Calculated properties

| formula | symmetry | system | theory | mean distance from S to its 2 nearest neighbours [Å] |
|---|---|---|---|---|
| Al2 Ga2 S3 Se3 | P1 | periodic 1/1 multilayer | PBE | 2.298 |